We ran HSE06 + SOC on Tc₂P₃ in C2/m and found that its intrinsic electron or hole concentration at 300 K is 5.6e+21 cm^-3, its intrinsic electron or hole concentration at 600 K is 5.6e+21 cm^-3 and its intrinsic electron or hole concentration at 900 K is 5.6e+21 cm^-3. When LuRh₃C in Pm3̄m is calculated with r2SCAN + SOC (remark: The undoped crystal's own electrons and holes change the coefficient by 10 μV/K or more up to 10²⁰ per cm³ at 300 K, up to 10²¹ at 600 K and up to 10²¹ at 900 K, and the second set's often at heavier doping and lower temperature too. Those values, of which some even have their sign reversed, hang on the overlap, and on giving electrons and holes the same relaxation time. r2SCAN can close a real gap. HSE06 gives these bands no gap), the intrinsic electron or hole concentration at 300 K is 3.3e+20 cm^-3, the intrinsic electron or hole concentration at 600 K is 4.1e+20 cm^-3 and the intrinsic electron or hole concentration at 900 K is 6e+20 cm^-3. When PtS in P42/m is calculated with HSE06 + SOC, the intrinsic electron or hole concentration at 600 K is 1.5e+15 cm^-3 and the intrinsic electron or hole concentration at 900 K is 1.4e+17 cm^-3. When silver bismuth sulphide in R3̄m is calculated with r2SCAN + SOC (remark: The undoped crystal's own electrons and holes change the coefficient by 10 μV/K or more up to 10¹⁹ per cm³ at 600 K and up to 10²⁰ at 900 K, and the second set's often at heavier doping and lower temperature too. Those values hang on the gap, and on giving electrons and holes the same relaxation time. r2SCAN usually makes a gap too narrow. HSE06 gives these bands a gap of 0.67 eV), the intrinsic electron or hole concentration at 300 K is 1.3e+16 cm^-3, the intrinsic electron or hole concentration at 600 K is 2e+18 cm^-3 and the intrinsic electron or hole concentration at 900 K is 1.5e+19 cm^-3. When anti-Ruddlesden–Popper Ca₄As₂O in I4/mmm is calculated with HSE06 + SOC, the intrinsic electron or hole concentration at 900 K is 4e+14 cm^-3. When TeSe2 in P-3m1 is calculated with HSE06 + SOC, the intrinsic electron or hole concentration at 300 K is 1.4e+17 cm^-3, the intrinsic electron or hole concentration at 600 K is 2.7e+18 cm^-3 and the intrinsic electron or hole concentration at 900 K is 1.1e+19 cm^-3. When Ag3Sc3TiS8 in R-3m is calculated with r2SCAN + SOC (remark: The undoped crystal's own electrons and holes change the coefficient by 10 μV/K or more up to 10¹⁹ per cm³ at 900 K, and the second set's often at heavier doping and lower temperature too. Those values hang on the gap, and on giving electrons and holes the same relaxation time. r2SCAN usually makes a gap too narrow. HSE06 gives these bands a gap of 1.61 eV), the intrinsic electron or hole concentration at 600 K is 7.3e+16 cm^-3 and the intrinsic electron or hole concentration at 900 K is 2.7e+18 cm^-3. When Cd₂GeAs₄ in Pnma is calculated with HSE06 + SOC, the intrinsic electron or hole concentration at 600 K is 3.2e+16 cm^-3 and the intrinsic electron or hole concentration at 900 K is 6.6e+17 cm^-3. When AgCd₂InSe₄ in I4̄2m is calculated with HSE06 + SOC, the intrinsic electron or hole concentration at 600 K is 2.2e+14 cm^-3 and the intrinsic electron or hole concentration at 900 K is 1.9e+16 cm^-3. We ran HSE06 + SOC on chalcopyrite MgSnAs₂ and found that its intrinsic electron or hole concentration at 900 K is 6.9e+15 cm^-3. We ran r2SCAN + SOC on IrTaO₄ in I4₁md (remark: The undoped crystal's own electrons and holes change the coefficient by 10 μV/K or more up to 10¹⁸ per cm³ at 900 K, and the second set's often at heavier doping and lower temperature too. Those values hang on the gap, and on giving electrons and holes the same relaxation time. r2SCAN usually makes a gap too narrow. HSE06 gives these bands a gap of 2.34 eV) and found that its intrinsic electron or hole concentration at 600 K is 2.2e+15 cm^-3 and its intrinsic electron or hole concentration at 900 K is 2.6e+17 cm^-3. When Zr₂Ru₃Sb₂ in R3m is calculated with r2SCAN + SOC (remark: The undoped crystal's own electrons and holes change the coefficient by 10 μV/K or more up to 10¹⁸ per cm³ at 600 K and up to 10¹⁹ at 900 K, and the second set's often at heavier doping and lower temperature too. Those values hang on the gap, and on giving electrons and holes the same relaxation time. HSE06 gives these bands a gap of 1.15 eV), the intrinsic electron or hole concentration at 600 K is 3e+17 cm^-3 and the intrinsic electron or hole concentration at 900 K is 6.3e+18 cm^-3. When Ta₃S₂ in Aem2 is calculated with r2SCAN + SOC (remark: The undoped crystal's own electrons and holes change the coefficient by 10 μV/K or more up to 10²⁰ per cm³ at 300 K, up to 10²⁰ at 600 K and up to 10²¹ at 900 K, and the second set's often at heavier doping and lower temperature too. Those values hang on the overlap, and on giving electrons and holes the same relaxation time. r2SCAN can close a real gap. HSE06 gives these bands no gap), the intrinsic electron or hole concentration at 300 K is 6.4e+19 cm^-3, the intrinsic electron or hole concentration at 600 K is 1.4e+20 cm^-3 and the intrinsic electron or hole concentration at 900 K is 2.4e+20 cm^-3. When CuPtRhS4 in Imma is calculated with HSE06 + SOC, the intrinsic electron or hole concentration at 900 K is 1.7e+17 cm^-3. We ran HSE06 + SOC on Ag₆SeSF₂ in P1 and found that its intrinsic electron or hole concentration at 900 K is 2.9e+16 cm^-3. We ran HSE06 + SOC on MgHg₄Te₅ in I4̄m2 and found that its intrinsic electron or hole concentration at 300 K is 1.8e+16 cm^-3, its intrinsic electron or hole concentration at 600 K is 4.9e+17 cm^-3 and its intrinsic electron or hole concentration at 900 K is 2.1e+18 cm^-3. We ran HSE06 + SOC on SrLa2Ta2N6 in I4/mmm and found that its intrinsic electron or hole concentration at 600 K is 3.8e+16 cm^-3 and its intrinsic electron or hole concentration at 900 K is 9.9e+17 cm^-3. When β-zirconium nitride iodide is calculated with HSE06 + SOC, the intrinsic electron or hole concentration at 600 K is 2.9e+15 cm^-3 and the intrinsic electron or hole concentration at 900 K is 1.6e+17 cm^-3. We ran HSE06 + SOC on Ca₂AgSi₃ in Fmmm and found that its intrinsic electron or hole concentration at 300 K is 7.7e+20 cm^-3, its intrinsic electron or hole concentration at 600 K is 7.8e+20 cm^-3 and its intrinsic electron or hole concentration at 900 K is 8.1e+20 cm^-3. We ran HSE06 + SOC on Cs₂Te₅ in Cmcm and found that its intrinsic electron or hole concentration at 600 K is 1.6e+16 cm^-3 and its intrinsic electron or hole concentration at 900 K is 5e+17 cm^-3. When calcium monophosphide in P6̄2m is calculated with r2SCAN + SOC (remark: The undoped crystal's own electrons and holes change the coefficient by 10 μV/K or more up to 10¹⁸ per cm³ at 600 K and up to 10¹⁹ at 900 K, and the second set's often at heavier doping and lower temperature too. Those values, of which some even have their sign reversed, hang on the gap, and on giving electrons and holes the same relaxation time. r2SCAN usually makes a gap too narrow. HSE06 gives these bands a gap of 0.97 eV), the intrinsic electron or hole concentration at 300 K is 1.7e+14 cm^-3, the intrinsic electron or hole concentration at 600 K is 1.9e+17 cm^-3 and the intrinsic electron or hole concentration at 900 K is 2.9e+18 cm^-3. When CaGa₂P₂ in P6₃/mmc is calculated with r2SCAN + SOC (remark: The undoped crystal's own electrons and holes change the coefficient by 10 μV/K or more up to 10¹⁸ per cm³ at 600 K and up to 10¹⁹ at 900 K, and the second set's often at heavier doping and lower temperature too. Those values hang on the gap, and on giving electrons and holes the same relaxation time. r2SCAN usually makes a gap too narrow. HSE06 gives these bands a gap of 0.76 eV), the intrinsic electron or hole concentration at 300 K is 1.8e+15 cm^-3, the intrinsic electron or hole concentration at 600 K is 4.3e+17 cm^-3 and the intrinsic electron or hole concentration at 900 K is 3.6e+18 cm^-3. We ran r2SCAN + SOC on BaSr₄Te₅ in I4/mmm and found that its intrinsic electron or hole concentration at 900 K is 1.3e+15 cm^-3. When AuSiP in R3m is calculated with HSE06 + SOC, the intrinsic electron or hole concentration at 900 K is 4.9e+16 cm^-3. We ran r2SCAN + SOC on As₂Te₅ in C2/m (remark: The undoped crystal's own electrons and holes change the coefficient by 10 μV/K or more up to 10²⁰ per cm³ at 300 K, up to 10²⁰ at 600 K and up to 10²¹ at 900 K, and the second set's often at heavier doping and lower temperature too. Those values, of which some even have their sign reversed, hang on the overlap, and on giving electrons and holes the same relaxation time. r2SCAN can close a real gap. HSE06 gives these bands no gap) and found that its intrinsic electron or hole concentration at 300 K is 3.4e+19 cm^-3, its intrinsic electron or hole concentration at 600 K is 6.7e+19 cm^-3 and its intrinsic electron or hole concentration at 900 K is 1.3e+20 cm^-3. We ran r2SCAN + SOC on half-Heusler HfIrSb and found that its intrinsic electron or hole concentration at 600 K is 3.3e+14 cm^-3 and its intrinsic electron or hole concentration at 900 K is 3.4e+16 cm^-3. When ThTe3 in P21/m is calculated with r2SCAN + SOC (remark: The undoped crystal's own electrons and holes change the coefficient by 10 μV/K or more up to 10¹⁹ per cm³ at 600 K and up to 10²⁰ at 900 K, and the second set's often at heavier doping and lower temperature too. Those values, of which some even have their sign reversed, hang on the gap, and on giving electrons and holes the same relaxation time. r2SCAN usually makes a gap too narrow. HSE06 gives these bands a gap of 0.76 eV), the intrinsic electron or hole concentration at 300 K is 1.9e+15 cm^-3, the intrinsic electron or hole concentration at 600 K is 9.9e+17 cm^-3 and the intrinsic electron or hole concentration at 900 K is 1.1e+19 cm^-3. We ran r2SCAN + SOC on BaSn in Cmcm (remark: The undoped crystal's own electrons and holes change the coefficient by 10 μV/K or more up to 10²⁰ per cm³ at 300 K, up to 10²⁰ at 600 K and up to 10²¹ at 900 K, and the second set's often at heavier doping and lower temperature too. Those values, of which some even have their sign reversed, hang on the overlap, and on giving electrons and holes the same relaxation time. r2SCAN can close a real gap. HSE06 gives these bands no gap) and found that its intrinsic electron or hole concentration at 300 K is 3.3e+20 cm^-3, its intrinsic electron or hole concentration at 600 K is 3.8e+20 cm^-3 and its intrinsic electron or hole concentration at 900 K is 4.8e+20 cm^-3. When AsP3 in Cm is calculated with r2SCAN + SOC (remark: The undoped crystal's own electrons and holes change the coefficient by 10 μV/K or more up to 10¹⁹ per cm³ at 300 K, up to 10²⁰ at 600 K and up to 10²⁰ at 900 K, and the second set's often at heavier doping and lower temperature too. Those values, of which some even have their sign reversed, hang on the gap, and on giving electrons and holes the same relaxation time. r2SCAN usually makes a gap too narrow. HSE06 gives these bands a gap of 0.55 eV), the intrinsic electron or hole concentration at 300 K is 1.2e+18 cm^-3, the intrinsic electron or hole concentration at 600 K is 1.7e+19 cm^-3 and the intrinsic electron or hole concentration at 900 K is 5.2e+19 cm^-3. We ran HSE06 + SOC on NiP in Pbca and found that its intrinsic electron or hole concentration at 300 K is 1.2e+21 cm^-3, its intrinsic electron or hole concentration at 600 K is 1.3e+21 cm^-3 and its intrinsic electron or hole concentration at 900 K is 1.5e+21 cm^-3. When Ga₇Te₁₀ in R32 is calculated with hybrid DFT (HSE06), the intrinsic electron or hole concentration at 900 K is 2.9e+16 cm^-3. When Mg₃Hf₂TiN₆ in C2/m is calculated with HSE06 + SOC, the intrinsic electron or hole concentration at 900 K is 2.3e+15 cm^-3.